Simulation summary

The reaction Ru(acac)2(CO)2 → Ru(acac)(CO)2* + acac* (Ru(acac)2(CO)2 = bis(acetylacetonato)dicarbonylruthenium) at a full inhibitor layer of aniline (bound by aniline → C6H6N* + ½ H2; 5.4 per nm²), less one molecule per cell, on bare Cu(111) (1.48 nm² cell) was studied in r2SCAN+rVV10 (remark: not checked against measurements; a product has no bond to the surface, and might desorb; a surface atom is drawn up, over an unknown barrier; the inhibitors move aside, over an unknown barrier), where its reaction energy to the adsorbed products, relative to the separated reactants equals 1.65 eV. Trihydrido(trimethylamine)aluminium adsorbed on a full inhibitor layer of (dimethylamino)trimethylsilane (bound by SiMe3(NMe2) + H* → SiC3H9* + C2H7N; 2.8 per nm²), less one molecule per cell, on amorphous SiO2 with 4.1 OH per nm² (1.45 nm² cell) was studied in rev-vdW-DF2//r2SCAN+rVV10 (remark: not checked against measurements; one patch of a glass that a learned potential made; the slab has a lower form), where its non-dissociative adsorption energy (negative if bound) equals -0.60 eV. Within HSE06-D3(BJ)//r2SCAN+rVV10, the reaction O-H* + Ru(tmm)(CO)3 → O-Ru(CO)3(tmm·H)* (Ru(tmm)(CO)3 = tricarbonyl(trimethylenemethane)ruthenium) at a full inhibitor layer of ethanol (bound by EtOH + OH* → C2H5O* + H2O; 3.4 per nm²) on Mo native oxide, modeled as a-MoO₃ with 4.1 OH/nm² (1.46 nm² supercell) (remark: not checked against measurements; one patch of a glass that a learned potential made) is found to have a reaction energy to the adsorbed products, relative to the separated reactants of -1.05 eV. Within transition-state theory on rev-vdW-DF2//r2SCAN+rVV10, the reaction HfI4 → HfI4* (between the inhibitors) at a full inhibitor layer of bis(dimethylamino)dimethylsilane (bound by SiMe2(NMe2)2 → SiC4H12N* + C2H6N*; 1.3 per nm²) on clean (110) facet of W (1.48 nm² surface unit cell, gas-phase pressure of 10 Pa) (remark: not checked against measurements; from a constrained structure, not a true saddle; the inhibitors move aside, over an unknown barrier; the top may be a constrained point on the way into the layer; with estimated vibrations) is found to have a log10 of the net turnover frequency in s⁻¹ at 250 °C, neglecting competing reactions of -9.7 and a log10 of the net turnover frequency in s⁻¹ at 350 °C, neglecting competing reactions of -8.4. Within optB88-vdW//r2SCAN+rVV10, MoO2Cl2 adsorbed on a full inhibitor layer of (dimethylamino)trimethylsilane (bound by SiMe3(NMe2) → SiC5H14N* + ½ H2; 2.2 per nm²), less one molecule per cell, on clean (10-10) facet of Ru (0.92 nm² supercell) (remark: not checked against measurements; its electronic state is in doubt; r2SCAN+rVV10's magnetism here may be an artefact) is found to have a non-dissociative adsorption energy (negative if bound) of -3.66 eV. The reaction Ru(tmm)(CO)3 → Ru(tmm)(CO)2* + CO* (Ru(tmm)(CO)3 = tricarbonyl(trimethylenemethane)ruthenium) at a full inhibitor layer of phenol (bound by phenol → C6H5O* + ½ H2; 5.6 per nm²), less one molecule per cell, on clean (100)-oriented TiN surface (1.78 nm² supercell) was studied in optB88-vdW//r2SCAN+rVV10 (remark: not checked against measurements; from a constrained structure, not a true saddle), where its apparent barrier (transition state vs. separated reactants) equals 3.69 eV, its reaction barrier from the adsorbed state equals 4.60 eV and its ETS(inhibited) − ETS(uninhibited), each at its best site equals 4.27 eV. The reaction [C2H5O]* + MoCl5 → Cl* + [C2H5O]MoCl4 at a full inhibitor layer of ethanol (bound by EtOH + OH* → C2H5O* + H2O; 4.5 per nm²), less one molecule per cell, on hydroxylated monoclinic ZrO₂ (-111) surface with a bridging OH density of 4.5 nm⁻² (1.33 nm² surface unit cell, gas-phase pressure of 10 Pa) was studied in transition-state theory on HSE06-D3(BJ)//r2SCAN+rVV10 (remark: not checked against measurements; no saddle was found; the products lie above the transition state; with estimated vibrations), where its log10 of the reactive sticking probability at 400 °C equals 0.0. The reaction C2H5* + H2 → C2H6 + H* at a full inhibitor layer of iodoethane (bound by EtI → C2H5* + I*; 2.6 per nm²) on clean (110) facet of Mo (1.54 nm² supercell) was studied in rev-vdW-DF2//r2SCAN+rVV10 (remark: r2SCAN+rVV10 missed its lab check on layers' densities and losses; a lower path may exist; the saddle may be that of another motion), where its reaction barrier from the adsorbed state equals 0.54 eV, its apparent barrier (transition state vs. separated reactants) equals 0.48 eV and its largest barrier from any local minimum along the path equals 1.33 eV. Within rev-vdW-DF2//r2SCAN+rVV10, the reaction [C6H6N]H* + Ru(EtCp)2 → [C6H6N]Ru(EtCp)* + EtCpH (Ru(EtCp)2 = bis(ethylcyclopentadienyl)ruthenium) at a full inhibitor layer of aniline (bound by aniline → aniline*; 3.3 per nm²), less one molecule per cell, on HfO₂ (amorphous, 6.7 surface F per nm²) (1.19 nm² supercell) (remark: not checked against measurements; one patch of a glass that a learned potential made; other bonds change too; the slab has a lower form) is found to have a reaction energy to the adsorbed products, relative to the separated reactants of 1.20 eV and a reaction energy including product desorption, relative to the separated reactants of 2.05 eV. The reaction [C4H9O3P]H* + MoCl5 → [C4H9O3P]MoCl4* + HCl at a full inhibitor layer of butylphosphonic acid (bound by BuPO3H2 → PC4H10O3* + H*; 2.8 per nm²) on wurtzite-type CoO(0001) surface with a bridging OH coverage of 5.7 nm⁻² (model of the native oxide of Co) (1.40 nm² supercell) was studied in r2SCAN+rVV10 (remark: not checked against measurements; an unconfirmed saddle; its electronic state is in doubt), where its apparent barrier (transition state vs. separated reactants) equals -1.22 eV and its reaction barrier from the adsorbed state equals 0.72 eV. Within r2SCAN+rVV10, the reaction Ge-H* + MoF6 → Ge-MoF5* + HF on Ge(100)-(2×1), with one H on each dimer atom (1.28 nm² cell) is found to have a bond distance of the new Mo-Ge bond in the final state of 2.64 Å. Within transition-state theory on r2SCAN+rVV10, the reaction MoH2(C5H5)* + H2 → MoH3(C5H5)* + H* (with that H on an atom that held the fragment) on amorphous Si3N4 with 4.3 NH2 and 4.3 NH per nm², carrying the product of N-H* + MoCp2H2 → N-MoH2(C5H5)* + CpH (1.16 nm² surface unit cell, gas-phase pressure of 10 Pa) (remark: not checked against measurements; includes a rearrangement of the surface; its edge-sharing tetrahedra may be unusually reactive; one patch of a glass that a learned potential made; the product can fall back, so it assumes a further step that takes 1 s; the slab has a lower form) is found to have a log10 of the net turnover frequency in s⁻¹ at 150 °C, neglecting competing reactions of -11.4, a log10 of the net turnover frequency in s⁻¹ at 250 °C, neglecting competing reactions of -11.3, a log10 of the net turnover frequency in s⁻¹ at 350 °C, neglecting competing reactions of -11.2 and a log10 of the net turnover frequency in s⁻¹ at 450 °C, neglecting competing reactions of -11.1. The reaction BuSH → SBu* + H* (by S-H scission, on the surface's metal atoms; BuSH = butanethiol) on bare cubic TaN(100), distorted (1.54 nm² cell) was studied in r2SCAN+rVV10 (remark: this method missed its lab check on barriers; a structure isn't fully relaxed; the ideal slab's distortion is peculiar to this cell), where its reaction barrier from the adsorbed state equals 0.18 eV and its apparent barrier (transition state vs. separated reactants) equals -1.20 eV. The reaction Ru(tmm)(CO)3 → RuC7H6O3* (in which its C bonds to the surface's O; Ru(tmm)(CO)3 = tricarbonyl(trimethylenemethane)ruthenium) on unpassivated a-Al₂O₃ slab without adsorbates (1.11 nm² supercell) was studied in r2SCAN+rVV10 (remark: one patch of a glass that a learned potential made), where its bond distance of the new C-O bond in the final state equals 1.38 Å.